DFT results

## niocalite Ca7NbSi4O17F
r²SCAN results
elastic constant (C44): 55.0 GPa
elastic constant (C55): 45.4 GPa
elastic constant (C66): 51.7 GPa
elastic constant (C15): 6.3 GPa
elastic constant (C25): -5.4 GPa
elastic constant (C35): 1.7 GPa

## Ga5As2PS3 (space group Pmm2)
r²SCAN results
elastic constant (C44): 30.5 GPa
elastic constant (C55): 45.2 GPa
elastic constant (C66): 15.9 GPa